Calculated properties

gaseous Rh(Me-amd)(CO), name: carbonyl(N,N'-dimethylacetamidinato)rhodium
functional: ωB97M-V without VV10//ωB97X-D3(BJ)
dipole moment μ: 3.55 D

gaseous Ge(NEtMe)2
functional: PBE0-D3(BJ)
μ: 1.13 D
E_HOMO: -5.83 eV
calculated ε_LUMO − ε_HOMO: 4.84 eV
ZPE: 581.0 kJ/mol
standard molar entropy at 298 K: 460 J/(mol K)
harmonic vibrational frequency of the most intense IR band: 1024 1/cm

an isolated pair of neutral As and La atoms, lowest electronic state found, positive if the La end is positive
functional: scalar-relativistic r2SCAN
dipole moment with the atoms 0.7 Å apart: 0.71 D
dipole moment with the atoms 0.8 Å apart: 1.50 D
dipole moment with the atoms 0.9 Å apart: 2.54 D
dipole moment with the atoms 1 Å apart: 3.50 D
dipole moment with the atoms 1.1 Å apart: 4.01 D
dipole moment with the atoms 1.2 Å apart: 4.04 D

gaseous CdF2
functional: PBE0-D3(BJ)
μ: 0.01 D
E_HOMO: -10.13 eV
calculated ε_LUMO − ε_HOMO: 7.75 eV
ZPE: 8.8 kJ/mol
standard molar entropy at 298 K: 263 J/(mol K)
harmonic vibrational frequency of the most intense IR band: 652 1/cm

gaseous Ge(iPr)Cl3
functional: PBE0-D3(BJ)
μ: 3.28 D
E_HOMO: -8.65 eV
calculated ε_LUMO − ε_HOMO: 7.34 eV
ZPE: 257.9 kJ/mol
standard molar entropy at 298 K: 427 J/(mol K)
harmonic vibrational frequency of the most intense IR band: 431 1/cm

gaseous Bi(SiH3)3
functional: PBE0-D3(BJ)
μ: 0.81 D
E_HOMO: -7.23 eV
calculated ε_LUMO − ε_HOMO: 6.44 eV
ZPE: 193.5 kJ/mol
standard molar entropy at 298 K: 425 J/(mol K)
harmonic vibrational frequency of the most intense IR band: 835 1/cm

gaseous Ti(SH), name: (sulfanyl)titanium
functional: ωB97M-V without VV10//ωB97X-D3(BJ)
dipole moment μ: 3.96 D

gaseous GaMeCl, name: chloro(methyl)gallium
functional: ωB97M-V without VV10//ωB97X-D3(BJ)
dipole moment μ: 2.74 D